Within r²SCAN, V2MoRu3 (P4/mmm) is found to have a universal anisotropy index A^U of 0.17.
Within r²SCAN, Hf2ZrNi2Pt2As4 (Pm) is found to have a universal anisotropy index A^U of 0.14.
Mg3Ru2Ga3 (P-62m) was studied in r²SCAN, where its universal anisotropy index A^U equals 3.3.
Mg2MnTi2S6 (C2/m) was studied in r²SCAN, where its universal anisotropy index A^U equals 0.09.
Ba6MgGa (I4/mmm) was studied in r²SCAN, where its universal anisotropy index A^U equals 0.06.
TiTaVRh (P4mm) was studied in r²SCAN, where its universal anisotropy index A^U equals 0.03.
Within r²SCAN, BaPt2GeBi (P21/m) is found to have a universal anisotropy index A^U of 0.34.
Ti2TaMo (F-43m) was studied in r²SCAN, where its universal anisotropy index A^U equals 0.28.